According to r²SCAN, AlInMgF6 in P312 (300 K) has a median mean free path of heat carriers of 2.2 nm, a median group velocity v_g of the heat carriers of 2.0 km/s and a median heat-carrier lifetime of 1.1 ps.